First-principles data

CuCdLa2 in Amm2, No. 38; GGA-PBEsol; lowest optical phonon at the zone centre (negative if imaginary) 63.06 cm⁻¹
CsBrF2 in P63/mmc, No. 194; r2SCAN meta-GGA; static dielectric constant 5.3
HfSiC2 in Pmc21, No. 26, -2.4% biaxial strain in the (001) plane; PET-OMAD-S (machine-learned potential); volume 12.2 Å³/atom
ordered Mg0.25Hg0.75O in Cmmm, No. 65; GGA-PBEsol; formation energy -0.79 eV/atom